Task: estimate the DFT (r2SCAN) result for MnNiBeAl (F4̄3m, cubic).
Answer: volume 12 Å3/atom

Task: estimate the hybrid DFT (HSE06) result for Tl3SbTeSe2 (Cm).
Answer: theoretical smallest direct band-gap energy E_g,dir 1.10 eV and theoretical electronic band gap E_g with SOC included 0.87 eV

Task: estimate the DFT (PBE) result for C15 ZrCo2 (Fd-3m) (no spin).
Answer: modulus of elasticity in shear 90 GPa and Young modulus 232 GPa

Q: What does DFT (r2SCAN) give for MnNiAl2 (I4/mmm)?
A: The ρ is 5.46 g/cm^3, the energy relative to the most stable decomposition products is 82 meV/atom, the crystal binding energy relative to isolated atoms is 4.18 eV per atom and the N(E_F) is 0.56 per eV per atom.